Calculations on a platinum substitutional on germanium in rutile germania (charge +1, spin 1/2, about D2h symmetry, nucleus: Pt with 6 O at 1.91 to 1.95 Å, part of the defect and with the most spin) with HSE (remark: transition-metal guests' couplings missed their lab check; much of the isotropic part may be the PAW potential's error; the orbital term is left out, and may be large) yield a principal ¹⁹⁵Pt hyperfine value (smallest in size) of -363 MHz, a principal ¹⁹⁵Pt hyperfine value (middle in size) of -368 MHz, a principal ¹⁹⁵Pt hyperfine value (largest in size) of -974 MHz and a core-polarization part of the isotropic ¹⁹⁵Pt hyperfine coupling of -934 MHz.